First-principles data

Formula  Case  Functional  Remark  Result
CHCOH adsorbed on the Ir(100) surface  -  r2SCAN+rVV10//rev-vdW-DF2  the same calculation in rev-vdW-DF2 missed its lab check on binding energies  harmonic free energy of adsorption at 10 Pa (200 °C) -3.36 eV; harmonic free energy of adsorption at 10 Pa (300 °C) -3.07 eV; harmonic free energy of adsorption at 10 Pa (400 °C) -2.79 eV
CH3CHCH2 adsorbed on Al/Cu-terminated η2-CuAl(001) (axes b < c < a)  -  RPBE//rev-vdW-DF2  the same calculation in rev-vdW-DF2 missed its lab check on binding energies  harmonic free energy of adsorption at 10 Pa (200 °C) 0.74 eV; harmonic free energy of adsorption at 10 Pa (300 °C) 1.01 eV; harmonic free energy of adsorption at 10 Pa (400 °C) 1.28 eV
CH3N(CH3)CHCH2 adsorbed on Al-terminated Ni2Al3(10-11)  -  optB88-vdW//rev-vdW-DF2  the same calculation in rev-vdW-DF2 missed its lab check on binding energies  harmonic free energy of adsorption at 10 Pa (200 °C) -0.83 eV; harmonic free energy of adsorption at 10 Pa (300 °C) -0.52 eV; harmonic free energy of adsorption at 10 Pa (400 °C) -0.22 eV
Al(CH3CH(CH2)CH3)2(acac) adsorbed on Al-terminated NiAl(100)  acac: acetylacetonate  rev-vdW-DF2  this method missed its lab check on binding energies  harmonic free energy of adsorption at 10 Pa (200 °C) -1.81 eV; harmonic free energy of adsorption at 10 Pa (300 °C) -1.45 eV; harmonic free energy of adsorption at 10 Pa (400 °C) -1.11 eV
Rh(EtCp)(cod) adsorbed on Rh(100)  cod: 1,5-cyclooctadiene  rev-vdW-DF2  this method missed its lab check on binding energies; an adsorbed state has a lower form, perhaps behind a barrier  harmonic free energy of adsorption at 10 Pa (200 °C) -0.66 eV; harmonic free energy of adsorption at 10 Pa (300 °C) -0.38 eV; harmonic free energy of adsorption at 10 Pa (400 °C) -0.10 eV
CH3F on the Al-terminated (110) surface of D0₂₃ ZrAl3  -  r2SCAN+rVV10//rev-vdW-DF2  the same calculation in rev-vdW-DF2 missed its lab check on binding energies  harmonic free energy of adsorption at 10 Pa (200 °C) 0.69 eV; harmonic free energy of adsorption at 10 Pa (300 °C) 0.89 eV; harmonic free energy of adsorption at 10 Pa (400 °C) 1.09 eV
RuCp2 adsorbed on Ru(10-11)  -  optB88-vdW//rev-vdW-DF2  the same calculation in rev-vdW-DF2 missed its lab check on binding energies  harmonic free energy of adsorption at 10 Pa (200 °C) -0.05 eV; harmonic free energy of adsorption at 10 Pa (300 °C) 0.20 eV
N(CH3)3* on Al/Ru-terminated RuAl(110)  -  optB88-vdW//rev-vdW-DF2  the same calculation in rev-vdW-DF2 missed its lab check on binding energies  harmonic free energy of adsorption at 10 Pa (200 °C) 0.14 eV; harmonic free energy of adsorption at 10 Pa (300 °C) 0.39 eV; harmonic free energy of adsorption at 10 Pa (400 °C) 0.64 eV
CH3CHO adsorbed on the Ni(111) surface  -  rev-vdW-DF2  this method missed its lab check on binding energies  harmonic free energy of adsorption at 10 Pa (200 °C) 0.47 eV; harmonic free energy of adsorption at 10 Pa (300 °C) 0.74 eV; harmonic free energy of adsorption at 10 Pa (400 °C) 1.01 eV
SiBr2 adsorbed on Sc/Si-terminated ScSi(010) (axes c < a < b)  -  optB88-vdW//rev-vdW-DF2  the same calculation in rev-vdW-DF2 missed its lab check on binding energies  harmonic free energy of adsorption at 10 Pa (200 °C) -2.19 eV; harmonic free energy of adsorption at 10 Pa (300 °C) -1.94 eV; harmonic free energy of adsorption at 10 Pa (400 °C) -1.69 eV
SiF3N(CH3)2 adsorbed on the NiSi (010) facet terminated by nickel and silicon (b axis shortest, c axis longest)  -  rev-vdW-DF2  this method missed its lab check on binding energies  harmonic free energy of adsorption at 10 Pa (200 °C) 0.80 eV; harmonic free energy of adsorption at 10 Pa (300 °C) 1.08 eV; harmonic free energy of adsorption at 10 Pa (400 °C) 1.35 eV
cyclo[CH2CH2CH2CH2CH2] adsorbed on Co/Si-terminated CoSi2(110)  -  rev-vdW-DF2  this method missed its lab check on binding energies  harmonic free energy of adsorption at 10 Pa (200 °C) 0.63 eV; harmonic free energy of adsorption at 10 Pa (300 °C) 0.86 eV; harmonic free energy of adsorption at 10 Pa (400 °C) 1.09 eV